First-principles data

Crystal & Space group & System & Functional & Remark & Energy of formation [eV] \\
\hline
rhombohedral Zr2V3Al & #166 & neutral vacancy on the vanadium sublattice, 24-atom host supercell, chemical potentials taken from the elemental phases & mBEEF & doubtful: it includes the strain energy of another functional's geometry & 1.76 \\